Simulation summary

Task: estimate the r2SCAN result for SrPdGa3 in I4mm, No. 107.
Answer: Pd 4d orbital occupancy per atom 9.3, normalized first moment of the occupied Pd 4d projected density of states about E_F -3.38 eV, Ga 4s orbital occupancy per atom 1.2, normalized first moment of the occupied Ga 4s projected density of states about E_F -6.19 eV, Ga 4p orbital occupancy per atom 2.2 and normalized first moment of the occupied Ga 4p projected density of states about E_F -2.89 eV

Task: estimate the r²SCAN+rVV10 result for Ni11Ge2Te4 in P4mm, No. 99.
Answer: Te 5s orbital occupancy per atom 1.8, normalized first moment of the occupied Te 5s projected density of states about E_F -12.33 eV, Te 5p orbital occupancy per atom 4.3 and normalized first moment of the occupied Te 5p projected density of states about E_F -4.30 eV

Task: estimate the r2SCAN result for Rh2ZnGa in Fm-3m, No. 225.
Answer: Ga 4p orbital occupancy per atom 2.3 and normalized first moment of the occupied Ga 4p projected density of states about E_F -4.00 eV

Task: estimate the r2SCAN result for Ag2PSe3 (silver hexaselenohypodiphosphate) in P212121, No. 19.
Answer: Ag 4d orbital occupancy per atom 9.9, barycentre of the filled part of the Ag 4d band referenced to the valence band edge E_v -3.53 eV, P 3p orbital occupancy per atom 3.0, Se 4p orbital occupancy per atom 4.5 and barycentre of the filled part of the Se 4p band referenced to the valence band edge E_v -3.04 eV

Q: What does r2SCAN give for Ti5Sn3S in P63/mcm, No. 193?
A: The S 3p orbital occupancy per atom is 4.5 and the normalized first moment of the occupied S 3p projected density of states about E_F is -5.86 eV.

Task: estimate the r2SCAN result for LaNi9Ge2 in I41/amd, No. 141.
Answer: Ge 4s orbital occupancy per atom 1.4, normalized first moment of the occupied Ge 4s projected density of states about E_F -9.99 eV, Ge 4p orbital occupancy per atom 3.1 and normalized first moment of the occupied Ge 4p projected density of states about E_F -4.65 eV

Task: estimate the r2SCAN result for Cs3AgCd2F9 in P-3m1, No. 164.
Answer: F 2p orbital occupancy per atom 5.8 and normalized first moment of the occupied F 2p projected density of states about E_F -3.01 eV

Q: What does r²SCAN+rVV10 give for C10H12CuN4O6 in P-1, No. 2?
A: The Cu 3d orbital occupancy per atom is 9.3, the barycentre of the filled part of the Cu 3d band referenced to the valence band edge E_v is -2.03 eV, the C 2p orbital occupancy per atom is 2.4, the barycentre of the filled part of the C 2p band referenced to the valence band edge E_v is -5.40 eV, the O 2p orbital occupancy per atom is 4.8 and the barycentre of the filled part of the O 2p band referenced to the valence band edge E_v is -3.88 eV.

Task: estimate the r²SCAN+rVV10 result for Cs4AgI3 in Cmmm, No. 65.
Answer: Cs 5p orbital occupancy per atom 6.0, barycentre of the filled part of the Cs 5p band referenced to the valence band edge E_v -8.66 eV, Ag 4d orbital occupancy per atom 10, barycentre of the filled part of the Ag 4d band referenced to the valence band edge E_v -2.74 eV, I 5p orbital occupancy per atom 5.8 and barycentre of the filled part of the I 5p band referenced to the valence band edge E_v -2.16 eV

Q: What does r2SCAN give for La2Co9Al in Cmmm, No. 65?
A: The Al 3p orbital occupancy per atom is 2.5 and the normalized first moment of the occupied Al 3p projected density of states about E_F is -3.13 eV.

Task: estimate the r2SCAN result for CaPb3 in Pm-3m, No. 221.
Answer: Pb 6s orbital occupancy per atom 1.8, normalized first moment of the occupied Pb 6s projected density of states about E_F -8.54 eV, Pb 6p orbital occupancy per atom 2.6 and normalized first moment of the occupied Pb 6p projected density of states about E_F -2.51 eV

Task: estimate the r2SCAN result for LaRhPtP in P4/nmm, No. 129.
Answer: La 5d orbital occupancy per atom 2.1, normalized first moment of the occupied La 5d projected density of states about E_F -3.36 eV, La 4f orbital occupancy per atom 0.2, normalized first moment of the occupied La 4f projected density of states about E_F -2.50 eV, Rh 4d orbital occupancy per atom 8.1 and normalized first moment of the occupied Rh 4d projected density of states about E_F -3.69 eV